First-principles data

H interstitial close to the Ge(001)/GeO2 interface, depth of 1.9 Å in amorphous GeO2 from interface 2, 1 O neighbor(s) in charge state +1, 1 Ge neighbor(s) in charge state -1
functional: TASK
remark: one site in one model; shallow levels aren't counted; its rebonding leaves an atom further out short of a bond
preferred charge state for a Fermi level at the Ge valence-band edge: 1 e
stable charge state at the Ge CBM: -1 e